First-principles data

MACE-MPA-0 (machine-learned potential) predicts that MgPbPt6O8 (Pm-3) has a ΔH_f of -0.84 eV per atom.
MACE-MPA-0 (machine-learned potential) predicts that HgZn4S5 (No. 119) has an average volume per atom of 21.5 Å3/atom.
DFT (PBE) gives AlTaO4 (No. 119) (-3% biaxial strain in the (001) plane) a strain perpendicular to the (001) plane of 3.775 %.
r2SCAN meta-GGA gives ZrSnSe4 (No. 65) a ΔH_f of -0.83 eV per atom.
DFT (PBE) predicts that ZrSn3S8 (No. 166) (+1.5% biaxial strain in the (0001) plane) has a lattice parameter a of 7.582 Å, a c lattice constant of 18.12 Å, a mass per unit volume of 3.886 g/cm³, a mean nearest-neighbour distance of 2.608 Å, a minimum first-shell distance around S of 2.601 Å and a maximum first-shell S–neighbour separation r_max of 2.618 Å.
rev-vdW-DF2 gives MnOF (No. 62) an average volume per atom of 11.4 Å3/atom.
DFT (PBE) gives K6ZnTe4 (P63mc) (+2% biaxial strain in the (0001) plane, other dimensions held) a mean nearest-neighbour distance of 3.208 Å, a minimum first-shell distance around Zn of 2.762 Å and a maximum first-shell Zn–neighbour separation r_max of 2.783 Å.
MACE-MPA-0 (machine-learned potential) gives GaBi5 (P-62m) a ΔH_f of 0.11 eV per atom.
DFT (PBEsol) gives Na6GeWO8 (No. 3) (on the lattice of Na6SnWO8) a mean nearest-neighbour distance of 2.021 Å and an average distance from the Ge site to its 6 nearest neighbors of 2.089 Å.
PET-OMAD-S+D3(BJ) (machine-learned potential) gives AsPSe3 (No. 12) a lowest optical phonon frequency at Γ (imaginary shown as negative) of 68.29 1/cm.
DFT-LDA gives SnV4Ge5 (I-4) (on the lattice of SnSi4Ge5) a theoretical band gap of 0.00 eV.
DFT-LDA gives Si3GeSn2 (Imm2) (+2% biaxial strain in the (001) plane) (remark: doubtful) a density of states within about 0.2 eV of the Fermi energy of 0.046 states/eV per atom.
DFT (PBE) gives Ca2CoPd2Sb4 (I4/mmm) an average volume per atom of 23.0 Å3/atom.
MACE-MPA-0 (machine-learned potential) gives Al2NP (R3m) (-3% biaxial strain in the (0001) plane) a lowest optical phonon frequency at Γ (imaginary shown as negative) of 149.3 1/cm.
DFT-LDA gives AlGaO3 (No. 161) a lowest optical phonon frequency at Γ (imaginary shown as negative) of 199.2 1/cm, a mean high-frequency relative permittivity of 3.725, a directionally averaged long-wavelength refractive index of 1.930 and a n_e − n_o of -0.029.
MACE-MPA-0 (machine-learned potential) predicts that Sr2Hg4TlIn (R-3m) (remark: without LO-TO splitting) has a highest optical phonon frequency at Γ of 101 1/cm.